DFT results

PBEsol against the same mixture relaxed again gives monoclinic Sc4V6C9 (Cm, No. 8) (compare: mixture) an energy in PBEsol above the mixture of its competing phases of 81 meV per atom. PBEsol against the same mixture relaxed again gives orthorhombic Sc2HfIr (Cmcm, No. 63) (compare: mixture) an energy in PBEsol above the mixture of its competing phases of 99 meV per atom. PBEsol against the same mixture relaxed again gives hexagonal CoMn3MoN5 (P63mc, No. 186) (compare: mixture) an energy in PBEsol above the mixture of its competing phases of -6 meV per atom. PBEsol against the same mixture relaxed again predicts that triclinic Sr15LaAcHf15O48 (P1, No. 1) (compare: mixture) has an energy in PBEsol above the mixture of its competing phases of 16 meV per atom. PBEsol against the same mixture relaxed again gives monoclinic TbLuBr3 (C2/m, No. 12) (compare: mixture) an energy in PBEsol above the mixture of its competing phases of 45 meV per atom. PBEsol against the same mixture relaxed again gives tetragonal Sc9Bi5O5 (P4/n, No. 85) (compare: mixture) an energy in PBEsol above the mixture of its competing phases of 4 meV per atom. PBEsol against the same mixture relaxed again gives hexagonal Ca6PtGa2 (P-62m, No. 189) (compare: mixture) an energy in PBEsol above the mixture of its competing phases of 42 meV per atom. PBEsol against the same mixture relaxed again gives rhombohedral SrLa7Zr6N14 (R-3, No. 148) (compare: mixture) an energy in PBEsol above the mixture of its competing phases of 30 meV per atom. PBEsol against the same mixture relaxed again predicts that Si4N5 (C2/m) (compare: mixture) has an energy in PBEsol above the mixture of its competing phases of 74 meV per atom. PBEsol against the same mixture predicts that chalcopyrite-type BeSiP2 (compare: mixture) has an energy in PBEsol above the mixture of its competing phases of -134 meV per atom. PBEsol against the same mixture relaxed again gives Na2As7Te12 (C2/m) (compare: mixture) an energy in PBEsol above the mixture of its competing phases of 38 meV per atom. PBEsol against the same mixture relaxed again predicts that monoclinic K4Hf3Ti9N16 (Pm, No. 6) (compare: mixture) has an energy in PBEsol above the mixture of its competing phases of 35 meV per atom. PBEsol against the same mixture relaxed again predicts that monoclinic Li7Hf14N18 (C2/m, No. 12) (compare: mixture) has an energy in PBEsol above the mixture of its competing phases of 12 meV per atom. PBEsol against the same mixture relaxed again predicts that trigonal Y6Nb3C8 (P-31m, No. 162) (compare: mixture) has an energy in PBEsol above the mixture of its competing phases of 71 meV per atom. PBEsol against the same mixture relaxed again gives cubic MgVOsIr (F-43m, No. 216) (compare: mixture) an energy in PBEsol above the mixture of its competing phases of 51 meV per atom. PBEsol against the same mixture relaxed again predicts that cubic NbPtAl (F-43m, No. 216) (compare: mixture) has an energy in PBEsol above the mixture of its competing phases of 90 meV per atom.